DFT results

According to HSE06 on r²SCAN geometries, an O atom (bonded to 1 Ga and 3 Zn; 2.66 Å from the defect) at interstitial H (charge -1; as H on metal; nearest metals Ga at 1.7 Å, Ga at 2.0 Å, Zn at 2.9 Å, Ga at 2.9 Å and Ga at 3.4 Å) in low-density non-crystalline InGaZnO₄ (mass density 5.53 g/cm³) (remark: such values missed their lab check; a learned potential made the glass; usually not the lowest form at this charge; includes a lasting rearrangement of the glass) has a ¹⁷O C_Q of -1.71 MHz.